The (130) surface of SrPdCd2 [Cmcm] was studied in r²SCAN, where its surface formation energy equals 0.75 J/m2.
Within r²SCAN, the (100) surface of BaCN2 [I4/mcm] is found to have a surface formation energy of 0.62 J/m2.
Within r²SCAN, the (104) facet of Fe₃CoAl₄ [P4/mmm] is found to have a surface formation energy of 2.09 J/m2.
Within r²SCAN, the (100) surface of LiCu [Fd-3m] is found to have a surface formation energy of 0.90 J/m2.
Within r²SCAN, the (112̄1) facet of WAlSi [P3₂12] is found to have a surface formation energy of 2.15 J/m2.
Within r²SCAN, the (051) facet of alpha-zirconium diantimonide is found to have a surface formation energy of 0.88 J/m2.
The (100) surface of SmCuAl3 [I4mm] was studied in r²SCAN, where its surface formation energy equals 1.46 J/m2.
The (100) facet of Zr₅N₂ [C2/c] was studied in r²SCAN, where its surface formation energy equals 1.98 J/m2.
Within r²SCAN, the (130) facet of ZrPdAl₂ [Cmcm] is found to have a surface formation energy of 1.72 J/m2.
Within r²SCAN, the (011̄8) facet of HgPb₄ [R3̄m] is found to have a surface formation energy of 0.31 J/m2.
The (101) facet of Li₂SnSiS₄ [I4̄2m] was studied in r²SCAN (remark: perhaps lowered by a distortion), where its surface formation energy equals 0.54 J/m2.
The (21̄0) facet of Co₂Ni₁₃ [P1̄] was studied in r²SCAN, where its surface formation energy equals 2.17 J/m2.
Within r²SCAN+U, the (021) facet of LuY₁₅Mo₁₆O₄₈ [Cm] is found to have a surface formation energy of 1.62 J/m2.
Within r²SCAN+rVV10, the (103) facet of defect chalcopyrite cadmium gallium telluride is found to have a surface formation energy of 0.51 J/m2.
The (001) facet of C38-type manganese aluminum germanide was studied in r²SCAN, where its surface formation energy equals 1.27 J/m2.
The (010) facet of CrWO₄ [Cmmm] was studied in r²SCAN, where its surface formation energy equals 1.02 J/m2.
The (041) surface of Ca2Cu3O5 [Cmmm] was studied in r²SCAN+rVV10, where its surface formation energy equals 1.25 J/m2.
The (010) facet of Pb₁₅VS₄₈ [P1] was studied in r²SCAN+rVV10 (remark: may be polar), where its surface formation energy equals 0.24 J/m2.
Within r²SCAN, the (010) facet of MgZn₂S₃ [Fdd2] is found to have a surface formation energy of 0.58 J/m2.
Within r²SCAN+rVV10, the (100) facet of PaZr₂ [Cmcm] is found to have a surface formation energy of 2.09 J/m2.
The (010) facet of GdPtZn₂ [Cmcm] was studied in r²SCAN, where its surface formation energy equals 1.05 J/m2.
Within r²SCAN, the (110) facet of Ni₇Si [Fm3̄m] is found to have a surface formation energy of 2.44 J/m2.
The (310) facet of Ba₄Nb₁₄O₂₃ [Cmmm] was studied in r²SCAN, where its surface formation energy equals 1.10 J/m2.
Within r²SCAN+U, the (21̄1̄2) facet of SrMn₂F₆ [P3̄1m] is found to have a surface formation energy of 0.52 J/m2.
Within r²SCAN, the (210) facet of WFeB [Pnma] is found to have a surface formation energy of 3.10 J/m2.
The (10-13) surface of WRu3 [P63/mmc] was studied in r²SCAN, where its surface formation energy equals 2.94 J/m2.
The (101) facet of Ag₁₆ScB₁₅Se₃₂ [I4̄] was studied in r²SCAN, where its surface formation energy equals 0.26 J/m2.
The (131) facet of RbMoO₂(AsO₄) [Fddd] was studied in r²SCAN (remark: perhaps lowered by a distortion), where its surface formation energy equals 0.41 J/m2.
Within r²SCAN, the (130) facet of BaMgO₂ [Cmcm] is found to have a surface formation energy of 0.76 J/m2.
Within r²SCAN, the (331) facet of ScIr₇ [Fm3̄m] is found to have a surface formation energy of 2.75 J/m2.
The (311) facet of magnesioferrite (magnesium ferrite) was studied in r²SCAN (remark: may be polar), where its surface formation energy equals 1.36 J/m2.
Within r²SCAN, the (001) facet of CdSb-type zinc monoantimonide is found to have a surface formation energy of 0.37 J/m2.